Simulation summary

tetragonal Rh4Ni (I4/m, No. 87) by HSE06 (remark: doubtful: it includes the strain energy of another functional's geometry) -> formation energy 0.08 eV/atom
orthorhombic Y3Sc2InN6 (Cmmm, No. 65) by HSE06 -> formation energy -1.49 eV/atom